compound	space group	system	functional	remark	result
alpha-aluminium oxide	-	Se_O center, M_tot = 0 μ_B at q = +4, M_tot = 1 μ_B at q = +3	r2SCAN	it has rearranged away from the named sites; one charge is never the lowest (negative U); an unsure charge correction; such energies were too low in their lab check	vertical emission energy if radiative (electron capture at charge +4) 2.86 eV; vertical photoionization energy (electron release from charge +3) 6.83 eV; vertical emission energy if radiative (hole capture at charge +3) 0.32 eV; vertical photoionization energy (hole release from charge +4) 4.29 eV
diamond cubic Si	Fd-3m	Ge on Si's site next to a vacancy of Si, net spin 0 μB at charge 0 and 1 μB at charge -1, in a metastable form at charge -1	DD-r2SCAN	the spin is unsure; a lower electronic state was found; such values missed their lab check	vertical emission energy if radiative (electron capture at charge 0) 0.27 eV; vertical photoionization energy (electron release from charge -1) 0.63 eV; vertical emission energy if radiative (hole capture at charge -1) 0.52 eV; vertical photoionization energy (hole release from charge 0) 0.87 eV